formula  symmetry  functional  remark  linear electrooptic coefficient r12 (electronic only) [pm/V]  linear electrooptic coefficient r61 (electronic only) [pm/V]  linear electrooptic coefficient r32 (electronic only) [pm/V]  linear electrooptic coefficient r22 (electronic only) [pm/V]  linear electrooptic coefficient r41 (electronic only) [pm/V]  linear electrooptic coefficient r63 (electronic only) [pm/V]
ZnN$_{2}$H$_{4}$Te  P2$_{1}$  r2SCAN and r2SCAN+rVV10  signs depend on the cell's orientation  1.03  1.12  0.35  -1.04  0.07  0.04